Computed values

compound  space group  functional  remark  result
MnPd$_{3}$  P6$_{3}$/mmc  vdW-DF2  doubtful  spin polarization ratio near the Fermi energy -26.78 %
CeBiTe  P4/nmm  GGA-PBEsol  -  spin polarization ratio near the Fermi energy 88.94 %; largest local spin magnetic moment μ$_{spin}$ 0.722 μ_B